Calculated properties

Crystal; Symmetry; Case; Method; Remark; Result
zinc-blende Ge0.5Si0.5; -; Sr_Si center, ordered structural model, 1×10²⁰ neutral defects per cm³, strontium displaced from the lattice site on relaxation, like an interstitial with an adjacent vacancy; HSE06 (partly with r2SCAN force constants) + T-matrix and Boltzmann transport; "the same calculation in r2SCAN missed its lab check; rough, as its electronic state depends on the k-points; the real, disordered material conducts heat much less well; rough, as an atom is too loosely held to be harmonic"; "avg. phonon-defect relaxation rate 1/τ_def (f = 0.5 THz) 0.16 ns⁻¹; avg. phonon-defect relaxation rate 1/τ_def (f = 1 THz) 72 ns⁻¹; avg. phonon-defect relaxation rate 1/τ_def (f = 1.5 THz) 34 ns⁻¹; avg. phonon-defect relaxation rate 1/τ_def (f = 2 THz) 88 ns⁻¹; avg. phonon-defect relaxation rate 1/τ_def (f = 3 THz) 150 ns⁻¹; avg. phonon-defect relaxation rate 1/τ_def (f = 4 THz) 120 ns⁻¹"
B1 MgO; -; Zr_Mg center, net charge +1, 1 unpaired e⁻, 1E20 defects/cc, free-carrier scattering omitted; r2SCAN + T-matrix and Boltzmann transport; "this method missed its lab check on dopants that give free carriers; the defect's scattering is probably a little low; leaves out scattering by the defect's spin or reorientation"; "avg. phonon-defect relaxation rate 1/τ_def (f = 2 THz) 1.1 ns⁻¹; avg. phonon-defect relaxation rate 1/τ_def (f = 3 THz) 5.9 ns⁻¹; avg. phonon-defect relaxation rate 1/τ_def (f = 4 THz) 30 ns⁻¹; avg. phonon-defect relaxation rate 1/τ_def (f = 6 THz) 180 ns⁻¹; avg. phonon-defect relaxation rate 1/τ_def (f = 8 THz) 92 ns⁻¹; avg. phonon-defect relaxation rate 1/τ_def (f = 12 THz) 170 ns⁻¹"
4H-SiC; -; Cl_C center, 4H polytype, C(h) site, q = -1, no phonon-carrier scattering, defect concentration 1×10²⁰ cm⁻³; HSE06 (partly with r2SCAN force constants) + T-matrix and Boltzmann transport; "the same calculation in r2SCAN missed its lab check on dopants that give free carriers; the defect's scattering is probably a little low; from a small supercell, whose images affect the defect strongly"; "avg. phonon-defect relaxation rate 1/τ_def (f = 2 THz) 0.19 ns⁻¹; avg. phonon-defect relaxation rate 1/τ_def (f = 3 THz) 1.3 ns⁻¹; avg. phonon-defect relaxation rate 1/τ_def (f = 4 THz) 5.6 ns⁻¹; avg. phonon-defect relaxation rate 1/τ_def (f = 6 THz) 120 ns⁻¹; avg. phonon-defect relaxation rate 1/τ_def (f = 8 THz) 180 ns⁻¹; avg. phonon-defect relaxation rate 1/τ_def (f = 12 THz) 140 ns⁻¹"
alpha-Al2O3; R-3c; interstitial Fe, charge +3, 1 unpaired electron, no free-carrier scattering, 1e20 defects/cm³; HSE06 (partly with r2SCAN force constants) + T-matrix and Boltzmann transport; "the same calculation in r2SCAN missed its lab check on dopants that give free carriers; the defect's scattering is probably a little low; leaves out scattering by the defect's spin or reorientation"; "avg. phonon-defect relaxation rate 1/τ_def (f = 2 THz) 3.0 ns⁻¹; avg. phonon-defect relaxation rate 1/τ_def (f = 3 THz) 16 ns⁻¹; avg. phonon-defect relaxation rate 1/τ_def (f = 4 THz) 55 ns⁻¹; avg. phonon-defect relaxation rate 1/τ_def (f = 6 THz) 320 ns⁻¹; avg. phonon-defect relaxation rate 1/τ_def (f = 8 THz) 230 ns⁻¹; avg. phonon-defect relaxation rate 1/τ_def (f = 12 THz) 250 ns⁻¹"
zinc indium gallium oxide ZnInGaO4; R3m; Al_i center, ordered model, q = +3, n_def = 1×10²⁰ cm⁻³, without phonon-carrier scattering; r2SCAN + T-matrix and Boltzmann transport; "this method missed its lab check on dopants that give free carriers; the defect's scattering is probably a little low; the real, disordered material conducts heat much less well"; "avg. phonon-defect relaxation rate 1/τ_def (f = 0.5 THz) 0.12 ns⁻¹; avg. phonon-defect relaxation rate 1/τ_def (f = 1 THz) 2.5 ns⁻¹; avg. phonon-defect relaxation rate 1/τ_def (f = 1.5 THz) 75 ns⁻¹; avg. phonon-defect relaxation rate 1/τ_def (f = 2 THz) 92 ns⁻¹; avg. phonon-defect relaxation rate 1/τ_def (f = 3 THz) 120 ns⁻¹; avg. phonon-defect relaxation rate 1/τ_def (f = 4 THz) 140 ns⁻¹"
alpha-Ga2O3; R-3c; Cu_Ga center, charge q = 0, 2S = 2, n_def = 1×10²⁰ cm⁻³; HSE06 (partly with r2SCAN force constants) + T-matrix and Boltzmann transport; "the same calculation in r2SCAN missed its lab check; leaves out scattering by the defect's spin or reorientation"; "avg. phonon-defect relaxation rate 1/τ_def (f = 1.5 THz) 0.13 ns⁻¹; avg. phonon-defect relaxation rate 1/τ_def (f = 2 THz) 0.47 ns⁻¹; avg. phonon-defect relaxation rate 1/τ_def (f = 3 THz) 2.9 ns⁻¹; avg. phonon-defect relaxation rate 1/τ_def (f = 4 THz) 14 ns⁻¹; avg. phonon-defect relaxation rate 1/τ_def (f = 6 THz) 17 ns⁻¹; avg. phonon-defect relaxation rate 1/τ_def (f = 8 THz) 14 ns⁻¹"
ZnTe; F-43m; C on Zn's site, neutral, 1e20 defects/cm³; HSE06 (partly with r2SCAN force constants) + T-matrix and Boltzmann transport; "the same calculation in r2SCAN missed its lab check; from a small supercell, whose images affect the defect strongly"; "avg. phonon-defect relaxation rate 1/τ_def (f = 0.5 THz) 0.43 ns⁻¹; avg. phonon-defect relaxation rate 1/τ_def (f = 1 THz) 16 ns⁻¹; avg. phonon-defect relaxation rate 1/τ_def (f = 1.5 THz) 49 ns⁻¹; avg. phonon-defect relaxation rate 1/τ_def (f = 2 THz) 48 ns⁻¹"